DFT results

crystal & symmetry & system & functional & remark & result \\
\hline
amorphous 4:2:3 indium-gallium-zinc oxide & - & Zn atom (bonded to 5 O; 3.83 Å from the defect) at interstitial H (charge -1; as H on metal; nearest metals Zn at 1.6 Å, In at 1.9 Å, In at 2.4 Å, In at 3.1 Å and In at 3.2 Å) & HSE06 on r²SCAN geometries & such values missed their lab check; a learned potential made the glass; usually not the lowest form at this charge; includes a lasting rearrangement of the glass & nuclear quadrupole coupling constant C_Q of ⁶⁷Zn 13.9 MHz \\
HfZrO4 & Pc & Mn on Hf's site, net spin 3 μB at charge 0 and 4 μB at charge -1 & HSE & from an extrapolated curve; such barriers missed their lab check, and real ones can be far lower & classical barrier to electron trapping by the defect in charge state 0, from configuration-coordinate curves 0.91 eV \\
gas-phase reaction [In(SiMe3)3]2 → 2 In(SiMe3)3 & - & - & ωB97M-V//PBE0-D3(BJ) & not checked against measurements & ΔH_diss(298 K) 101.1 kJ mol⁻¹; ΔG (298 K, 1 bar) 9 kJ mol⁻¹; ΔG (500 K, 1 bar) -53 kJ mol⁻¹; ΔG (700 K, 1 bar) -114 kJ mol⁻¹ \\
surface reaction Me-amd(ads) + CH3OH(ads) → HMe-amd(ads) + CH3O(ads) on Ir(111) & - & HMe-amd: N,N'-dimethylacetamidine, Me-amd: N,N'-dimethylacetamidinate & harmonic transition-state theory on rev-vdW-DF2 & this method missed its lab check on barriers & log10 k_fwd (s⁻¹ per site, unit coverages) at 200 °C 8.0; log10 k_fwd (s⁻¹ per site, unit coverages) at 300 °C 8.5; log10 k_fwd (s⁻¹ per site, unit coverages) at 400 °C 9.0 \\
polar orthorhombic (Pca21) HfO2 with Sr on 6.25% of the cation sites and compensating vacancies on 3.12% of the O sites & - & stress-free, one quasi-random Hf30Sr2O62 cell, uniform polarization reversal through the tetragonal structure & r²SCAN+rVV10 & the tetragonal structure is distorted & volume per cation site at the transition state 33.82 Å³; calculated band-gap energy (at the transition state) 4.20 eV \\
non-crystalline Ga-Zn oxide of metal composition Ga:Zn = 5:1 & - & Ga atom (bonded to 5 O; 3.90 Å from the defect) at an O vacancy holding one H (charge +1; as H on metal; the missing O was bonded to 2 Ga and 2 Zn; nearest metals Ga at 1.9 Å, Zn at 2.0 Å, Zn at 2.3 Å, Ga at 2.4 Å and Ga at 3.2 Å) & HSE06 on r²SCAN geometries & such values missed their lab check; a learned potential made the glass; the sign means little, as η is near 1 & ⁷¹Ga NMR quadrupolar coupling parameter C_Q 28.4 MHz \\
reaction Ru(Cp)* → Ru* + (Cp)* on Ru(10-11) & - & - & RPBE//rev-vdW-DF2 & the saddle has no imaginary mode on a rigid slab; the barrier may be too low, as DFT didn't follow the whole path; DFT didn't follow the whole path & activation energy (E_a) relative to the adsorbed reactant state 1.37 eV \\
amorphous InGaZnO4 & - & In atom (with a share of the trapped electrons; neighbours O at 2.10, 2.16, 2.25 and 2.26 Å; nearest metal Ga at 2.63 Å; 1.86 Å from the defect) at an O vacancy (charge 0; the missing O was bonded to 2 In and 1 Ga; nearest metals Ga at 1.7 Å, In at 1.9 Å, In at 2.7 Å, In at 3.5 Å and In at 3.6 Å) & r²SCAN ΔSCF & not checked against measurements; a learned potential made the glass & In 3d BE shift vs. mean In BE of the defect-free film -0.62 eV \\
elementary step *Al(CH3)2 + *MoO2Cl2 → *Al(CH3)2Cl + *MoO2Cl on the Mo(111) surface & - & - & harmonic transition-state theory on optB88-vdW//rev-vdW-DF2 & the same calculation in rev-vdW-DF2 missed its lab check on barriers; a lower minimum lies just before the saddle & log10 k_fwd (s⁻¹ per site, unit coverages) at 200 °C 12.9; log10 k_fwd (s⁻¹ per site, unit coverages) at 300 °C 12.8; log10 k_fwd (s⁻¹ per site, unit coverages) at 400 °C 12.7 \\
gallium nitride & - & oxygen substitutional on nitrogen complexed with a gallium vacancy, charge 0, spin 1, about Cs symmetry, nucleus: Ga with 4 N at 1.92 to 1.95 Å, 1.92 Å from the atom with the most spin, mean of 2 alike, the higher in isotropic coupling's size of 2 such & PBEsol on HSE06 geometries & the ground state is unsure & e²qQ/h for ⁶⁹Ga 10.5 MHz; local spin population from Voronoi analysis -0.002 electrons \\
aqueous conversion of [NbO(O2)(OH)(H2O)3] (distorted pentagonal bipyramidal, singlet, ligand bound by 2 O) to [Nb(O2)(OH)3(H2O)2] (pentagonal bipyramidal, singlet, ligand bound by 2 O) & - & balanced by liquid water; ligand, in any protonation state: peroxide & r²SCAN-D4/SMD//B3LYP-D4 with no outer waters & not checked against measurements & standard Gibbs energy difference (products − reactants) at 25 °C -17.4 kJ mol⁻¹ \\
the reaction NbCp(CO)4* → Nb(cyclo[CCHCHCHCH])(CO)4* + H* on Si-terminated NbSi2(10-12) precovered with 15.6 Nb per nm² & - & 2.05 nm² cell & harmonic transition-state theory on r²SCAN+rVV10//rev-vdW-DF2 & the same calculation in rev-vdW-DF2 missed its lab check on clean surfaces' barriers; the barrier may be too high, as the path starts above the reactants' lowest state; may be too fast, as any rise to the separated fragments isn't counted & log10 of the fraction of gas-phase collisions with the surface that lead to reaction at 300 °C 0.0 \\